Se_C in Zr3AlC2 MAX phase (1 in every 12 substituted) was studied in HSE06, where its DOS within ~0.4 eV of EF equals 0.238 states/eV per atom.